First-principles data

PBEsol predicts that beta-MoGe2 (uniaxial strain ε = -0.8% along [001]) has a minimum optical phonon frequency ω_min at the Γ point (imaginary modes negative) of 194.7 cm⁻¹. LDA+SOC gives ordered FrCs3Te1.5Se0.5 (Fmm2) (remark: doubtful: it includes the strain energy of another functional's geometry) a formation energy per atom of -1.03 eV atom⁻¹. PBEsol gives AgRh3Cu6 (Pm) a crystal density of 10.43 g/cm3, a mean nearest-neighbour distance of 2.535 Å, an a of 4.593 Å, a lattice constant b of 2.634 Å, a cell length c of 10.61 Å and a β angle of the conventional unit cell of 98.53 deg. PET-OMat-S+D3(BJ) (machine-learned potential) predicts that coesite (SiO2) (C2/c) ((010) biaxial strain, ε = +0.5%) has a strain energy per atom of 0.450 meV atom⁻¹ and a ⟨σ∥⟩ (tension positive) of 1.284 GPa.